Calculated properties

## thermal ALD TiSi<sub>2</sub> from Ti(CH<sub>3</sub>)Cl<sub>3</sub> + SiH<sub>3</sub>CH<sub>3</sub> (in that order) on Si/Ti-terminated C54-TiSi<sub>2</sub>(131), a < b < c convention, doses: 10 Pa for 2 s then 100 Pa for 10 s, with 5 s purges
a mean-field microkinetic model on r2SCAN+rVV10//rev-vdW-DF2 (worse than guessing on published processes) results
remark: this model missed its lab check; growth from the precursor alone may be false; the model has no sink for the precursor's carbon, so any that stays limits growth; saturation is unsure, as dense layers rebuild the surface; no growth of TiSi2, with solid SiC favoured; that may be false, as this functional puts deposition too far uphill
net Si growth per cycle at 100 °C: 0.00 atoms/nm²
net Ti growth per cycle at 100 °C: 0.00 atoms/nm²

## thermal ALD of Ti5Si3 on Si/Ti-terminated Ti5Si3(0001) from Ti(CH3)2Cp2, then Si2Cl6, then H2, doses: 10 Pa for 2 s then 100 Pa for 10 s then 100 Pa for 10 s, with 5 s purges
a mean-field microkinetic model on optB88-vdW//rev-vdW-DF2 (worse than guessing on published processes) results
remark: this model missed its lab check; the model has no sink for the precursor's carbon, so any that stays limits growth; some by-products' volatility is assumed; saturation is unsure, as dense layers rebuild the surface; etching, with solid C favoured; that may be false, as this functional puts deposition too far uphill; the amount may depend on the film's assumed reach
net Si growth per cycle at 400 °C: -5.6 atoms/nm²
net Ti growth per cycle at 400 °C: -9.4 atoms/nm²